freestanding Hf0.5Zr0.5O2 membrane with (211) faces and 5 cation layers, derived from the antipolar orthorhombic Pbca polymorph, indices defined for lattice constants 10.0, 5.2, 5.1 Å, hafnium and zirconium occupying alternate planes, double-sided adsorption with 8 H2O per side in a 90 Å² cell / r²SCAN+rVV10 (remark: this method missed its lab check) / surface energy (mean of both faces, relative to the crystal and free H2O at 0 K): -0.24 J/m2 / E_ads per H2O on the clean slab (negative if exothermic): -1.267 eV
a free-standing (011) film of 8 cation layers cut from antipolar orthorhombic (Pbca) HfO2, indexed on a 10.0 × 5.2 × 5.0 Å cell, bare / PBEsol on r²SCAN+rVV10 geometries (remark: not checked against measurements) / surface energy (mean of both faces): 1.80 J/m2 / energy with respect to the bulk monoclinic (P21/c) phase: 550.5 meV per cation / ΔE_bulk of the parent phase relative to the m-phase (P21/c): 42.3 meV per cation / magnitude of the vacuum-level step across the film: 0.00 eV
a free-standing (010) film of 6 cation layers cut from polar orthorhombic (Pca21) ZrO2, polar axis c, with 1 × (O replaced by NH) on each face per 27 Å² cell / HSE06 on r²SCAN+rVV10 geometries (remark: not checked against measurements) / surface energy (mean of both faces, relative to the crystal and free NH3 and H2O at 0 K): 2.45 J/m2 / energy with respect to the bulk monoclinic (P21/c) phase and isolated NH3 and H2O molecules at 0 K: 746.6 meV per cation / ΔE_bulk of the parent phase relative to the m-phase (P21/c): 62.7 meV per cation / total-energy change per substitution of NH for O on the bare film, with uptake of NH3 and release of H2O (negative when energetically favoured): 1.183 eV